Calculated properties

r2SCAN run on TlSbF6 [R-3] finished: electron effective mass = 1.22 m_e